With PBEsol, we obtain for the (101) surface of NiPbBi2 (space group Pnma) (no spin) a surface energy γ of 0.3 J/m^2. With r²SCAN, we obtain for Ac₂Si₂S₇ (space group P2₁/c, monoclinic) a computed Eg of 2.9 eV. With r²SCAN, we obtain for CsB₃C₂N₂ (space group P-6, hexagonal) a computed direct band gap of 1.50 eV. With r2SCAN+rVV10, we obtain for Ti₆Al₄Na₂RbN₁₃ (space group P3m1, trigonal) a bulk modulus B of 175 GPa. With r²SCAN, we obtain for the (120) surface plane of yttrium tungsten oxide Y₂WO₆ (space group P2₁2₁2₁, orthorhombic) a surface energy γ of 1.1 J/m^2. With r²SCAN, we obtain for Co₅Al intermetallic (space group P4/mmm, tetragonal) a formation energy from the elements of -0.1 eV/atom. With r²SCAN, we obtain for the Vac_La× defect in Ag₃Mg₂La₃LiAs₆ (space group P31m, trigonal) (La-rich limit) a formation energy E_f of 6.7 eV. Calculations on the (100) surface of MnZrN2 (space group Pnma) with r²SCAN yield a surface energy γ of 1.5 J/m^2. With r²SCAN, we obtain for Zr9Be8PbSi8Bi (space group P2/m) an atomic volume of 16 A^3/atom. With r2SCAN+rVV10, we obtain for the gadolinium iridium telluride Gd₃IrTe₂ (space group P2₁/m, monoclinic) a maximum atomic magnetic moment μ_max of 7.18 Bohr magnetons, a saturation magnetic polarisation Js of 0.52 T, an unsigned degree of spin polarisation at EF of 9 % and an energy by which FM order is favored over the best competing order of -10 meV per magnetic atom. Experiment gives TiAl3 (I4/mmm) a density of 3.4 g/cm³. Calculations on TiAl₃ intermetallic (space group R-3m, rhombohedral) with r²SCAN yield a crystal density of 3.26 g cm⁻³, a decomposition energy (negative if stable) of 294 meV atom⁻¹, a cohesive energy per atom of 4.01 eV/atom and an electronic density of states at the Fermi level N(EF) of 0.50 per eV per atom. Calculations on the ruthenium osmium telluride RuOsTe₄ (space group P2/m, monoclinic) with r2SCAN+rVV10 yield a net magnetic moment μ of 0.0 μB per atom.